DFT results

According to HSE06 + SOC, conduction electrons in Zr₂Ni₂GaBi (I4̄2d) has a Seebeck coefficient (1e+18 cm⁻³ doping, 600 K) of -518 μV/K, a Seebeck coefficient (1e+19 cm⁻³ doping, 600 K) of -416 μV/K, a Seebeck coefficient (1e+20 cm⁻³ doping, 600 K) of -229 μV/K and a Seebeck coefficient (1e+21 cm⁻³ doping, 600 K) of -76 μV/K.
At the r²SCAN + SOC level, conduction electrons in Ag₂CdGeS₄ (Pmn2₁) shows a Seebeck coefficient (1e+18 cm⁻³ doping, 600 K) of -362 μV/K, a Seebeck coefficient (1e+19 cm⁻³ doping, 600 K) of -178 μV/K and a Seebeck coefficient (1e+20 cm⁻³ doping, 600 K) of -58 μV/K.
According to HSE06 + SOC, electrons in IrAsSe (Pca21) has a Seebeck coefficient (1e+18 cm⁻³ doping, 600 K) of -539 μV/K, a Seebeck coefficient (1e+19 cm⁻³ doping, 600 K) of -342 μV/K, a Seebeck coefficient (1e+20 cm⁻³ doping, 600 K) of -164 μV/K and a Seebeck coefficient (1e+21 cm⁻³ doping, 600 K) of -90 μV/K.
At the r²SCAN + SOC level, conduction electrons in NaNbO₂ (P6₃/mmc) shows a Seebeck coefficient (1e+18 cm⁻³ doping, 600 K) of -770 μV/K, a Seebeck coefficient (1e+19 cm⁻³ doping, 600 K) of -572 μV/K, a Seebeck coefficient (1e+20 cm⁻³ doping, 600 K) of -375 μV/K and a Seebeck coefficient (1e+21 cm⁻³ doping, 600 K) of -192 μV/K.
According to r²SCAN + SOC, hole carriers in La₂AgCuO₂S₂ (P4̄m2) has a Seebeck coefficient (1e+18 cm⁻³ doping, 600 K) of 683 μV/K, a Seebeck coefficient (1e+19 cm⁻³ doping, 600 K) of 485 μV/K, a Seebeck coefficient (1e+20 cm⁻³ doping, 600 K) of 290 μV/K and a Seebeck coefficient (1e+21 cm⁻³ doping, 600 K) of 117 μV/K.
According to HSE06 + SOC, hole carriers in AlSbO₄ (Cmmm) has a Seebeck coefficient (1e+18 cm⁻³ doping, 600 K) of 623 μV/K, a Seebeck coefficient (1e+19 cm⁻³ doping, 600 K) of 425 μV/K, a Seebeck coefficient (1e+20 cm⁻³ doping, 600 K) of 234 μV/K and a Seebeck coefficient (1e+21 cm⁻³ doping, 600 K) of 85 μV/K.
At the HSE06 + SOC level, conduction electrons in AgTi₂(PO₄)₃ (R3̄c) (remark: The electrons are so heavy that they may hop rather than move in bands, which the calculation assumes) shows a Seebeck coefficient (1e+18 cm⁻³ doping, 600 K) of -822 μV/K, a Seebeck coefficient (1e+19 cm⁻³ doping, 600 K) of -623 μV/K, a Seebeck coefficient (1e+20 cm⁻³ doping, 600 K) of -426 μV/K and a Seebeck coefficient (1e+21 cm⁻³ doping, 600 K) of -234 μV/K.
At the HSE06 + SOC level, conduction electrons in Ba₂Sn₃O₈ (C2/m) shows a Seebeck coefficient (1e+18 cm⁻³ doping, 600 K) of -459 μV/K, a Seebeck coefficient (1e+19 cm⁻³ doping, 600 K) of -265 μV/K and a Seebeck coefficient (1e+20 cm⁻³ doping, 600 K) of -101 μV/K.
According to HSE06 + SOC, conduction electrons in LiBa₂AlS₄ (P2₁/m) has a Seebeck coefficient (1e+18 cm⁻³ doping, 600 K) of -499 μV/K, a Seebeck coefficient (1e+19 cm⁻³ doping, 600 K) of -303 μV/K and a Seebeck coefficient (1e+20 cm⁻³ doping, 600 K) of -128 μV/K.
According to HSE06 + SOC, hole carriers in MgMoTeO₆ (P2₁2₁2) has a Seebeck coefficient (1e+18 cm⁻³ doping, 600 K) of 830 μV/K, a Seebeck coefficient (1e+19 cm⁻³ doping, 600 K) of 632 μV/K, a Seebeck coefficient (1e+20 cm⁻³ doping, 600 K) of 433 μV/K and a Seebeck coefficient (1e+21 cm⁻³ doping, 600 K) of 235 μV/K.
At the HSE06 + SOC level, hole carriers in K₂Si₄O₉ wadeite shows a Seebeck coefficient (1e+18 cm⁻³ doping, 600 K) of 763 μV/K, a Seebeck coefficient (1e+19 cm⁻³ doping, 600 K) of 565 μV/K, a Seebeck coefficient (1e+20 cm⁻³ doping, 600 K) of 367 μV/K and a Seebeck coefficient (1e+21 cm⁻³ doping, 600 K) of 173 μV/K.
At the r²SCAN + SOC level, holes in LaCuOSe (P4/nmm) shows a Seebeck coefficient (1e+18 cm⁻³ doping, 600 K) of 645 μV/K, a Seebeck coefficient (1e+19 cm⁻³ doping, 600 K) of 448 μV/K, a Seebeck coefficient (1e+20 cm⁻³ doping, 600 K) of 260 μV/K and a Seebeck coefficient (1e+21 cm⁻³ doping, 600 K) of 104 μV/K.
At the r²SCAN + SOC level, electrons in MgO2 (Pa-3) shows a Seebeck coefficient (1e+18 cm⁻³ doping, 600 K) of -876 μV/K, a Seebeck coefficient (1e+19 cm⁻³ doping, 600 K) of -677 μV/K, a Seebeck coefficient (1e+20 cm⁻³ doping, 600 K) of -479 μV/K and a Seebeck coefficient (1e+21 cm⁻³ doping, 600 K) of -280 μV/K.
According to HSE06 + SOC, hole carriers in CaRhF₅ (C2/c) (remark: The holes are so heavy that they may hop rather than move in bands, which the calculation assumes) has a Seebeck coefficient (1e+18 cm⁻³ doping, 600 K) of 812 μV/K, a Seebeck coefficient (1e+19 cm⁻³ doping, 600 K) of 613 μV/K, a Seebeck coefficient (1e+20 cm⁻³ doping, 600 K) of 415 μV/K and a Seebeck coefficient (1e+21 cm⁻³ doping, 600 K) of 214 μV/K.
According to r²SCAN + SOC, electrons in CdO (Fm-3m) (remark: The undoped crystal's own electrons and holes change the coefficient by 10 μV/K or more up to 10¹⁸ per cm³ at 300 K, up to 10¹⁹ at 600 K and up to 10¹⁹ at 900 K, and the second set's often at heavier doping and lower temperature too. Those values hang on the gap, and on giving electrons and holes the same relaxation time. r2SCAN usually makes a gap too narrow. HSE06 gives these bands a gap of 0.88 eV) has a Seebeck coefficient (1e+18 cm⁻³ doping, 600 K) of -15 μV/K, a Seebeck coefficient (1e+19 cm⁻³ doping, 600 K) of -45 μV/K and a Seebeck coefficient (1e+20 cm⁻³ doping, 600 K) of -47 μV/K.
At the r²SCAN + SOC level, electrons in Sr3WO6 (C2/m) shows a Seebeck coefficient (1e+18 cm⁻³ doping, 600 K) of -672 μV/K, a Seebeck coefficient (1e+19 cm⁻³ doping, 600 K) of -474 μV/K, a Seebeck coefficient (1e+20 cm⁻³ doping, 600 K) of -286 μV/K and a Seebeck coefficient (1e+21 cm⁻³ doping, 600 K) of -135 μV/K.